crystal & space group & system & method & minimum optical phonon frequency ω$_{min}$ at the Γ point (imaginary modes negative) [cm⁻¹] \\
\hline
alpha′-InAg$_{3}$ & No. 221 & [001] axis strained by +3%, remaining dimensions unchanged & MACE-MPA-0 (machine-learned potential) & 71.24 \\